formula, symmetry, theory, result
LiRhCl4, P2/m, r²SCAN+rVV10, mean Bader basin volume V_Bader of Li 3.4 Å³; mean Bader basin volume V_Bader of Rh 13.3 Å³; mean Bader basin volume V_Bader of Cl 25.8 Å³
CsLiSO4, Pnma, r2SCAN, mean Bader basin volume V_Bader of Cs 36.0 Å³; mean Bader basin volume V_Bader of Li 3.0 Å³; mean Bader basin volume V_Bader of S 3.4 Å³; mean Bader basin volume V_Bader of O 17.2 Å³
Ti5Rh4Cu, P4/mmm, r2SCAN, mean Bader basin volume V_Bader of Ti 9.8 Å³; mean Bader basin volume V_Bader of Rh 20.1 Å³; mean Bader basin volume V_Bader of Cu 17.1 Å³
CaNiPt3B, Cmmm, r2SCAN, mean Bader basin volume V_Bader of Ca 13.0 Å³; mean Bader basin volume V_Bader of Ni 13.1 Å³; mean Bader basin volume V_Bader of Pt 19.9 Å³; mean Bader basin volume V_Bader of B 6.4 Å³
LaAt4, P-1, r²SCAN+rVV10, mean Bader basin volume V_Bader of La 23.6 Å³; mean Bader basin volume V_Bader of At 50.9 Å³
ZrPdIn2, Cmcm, r2SCAN, mean Bader basin volume V_Bader of Zr 17.4 Å³; mean Bader basin volume V_Bader of Pd 21.5 Å³; mean Bader basin volume V_Bader of In 21.2 Å³
In4VCl6, P4/mnc, r²SCAN+U+rVV10, mean Bader basin volume V_Bader of In 27.6 Å³; mean Bader basin volume V_Bader of V 11.2 Å³; mean Bader basin volume V_Bader of Cl 29.0 Å³
CaY5, P-62m, r2SCAN, mean Bader basin volume V_Bader of Ca 17.9 Å³; mean Bader basin volume V_Bader of Y 37.5 Å³
VW2MoCr, P2_1/m, r2SCAN, mean Bader basin volume V_Bader of V 10.7 Å³; mean Bader basin volume V_Bader of W 16.8 Å³; mean Bader basin volume V_Bader of Mo 16.3 Å³; mean Bader basin volume V_Bader of Cr 12.0 Å³
Na2CeCrSe4, P2/m, r2SCAN, mean Bader basin volume V_Bader of Na 9.8 Å³; mean Bader basin volume V_Bader of Ce 20.0 Å³; mean Bader basin volume V_Bader of Cr 12.2 Å³; mean Bader basin volume V_Bader of Se 35.8 Å³
simple cubic Bi, -, r²SCAN+rVV10, mean Bader basin volume V_Bader of Bi 34.0 Å³
Rb2SiSe2S, C2/m, r²SCAN+rVV10, mean Bader basin volume V_Bader of Rb 29.3 Å³; mean Bader basin volume V_Bader of Si 7.4 Å³; mean Bader basin volume V_Bader of Se 44.5 Å³; mean Bader basin volume V_Bader of S 34.8 Å³